Calculated properties

r2SCAN, with a core hole gives Ga₂Si₂O₇ (space group C2/c) (element: Si) a mean Si 2p3/2 binding energy with a core hole of 99.60 eV and a range of the Si 2p3/2 binding energies over the sites of 0.00 eV.